First-principles data

C on Si's site near the interface of nitrided SiO2 on the polar faces of 4H-SiC, 0.9 Å into the amorphous SiO2 from interface 2, the C face, (000-1), of 4H-SiC against nitrided SiO2, at a site bonded to 1 C + 3 O by HISS (remark: one site in one model; a metastable level in HSE06; includes a wider rearrangement of the stack; its depth differs with its charge; the same calculation in HSE06 missed its lab check) → -1/-2 CTL referenced to the 4H-SiC VBM 3.14 eV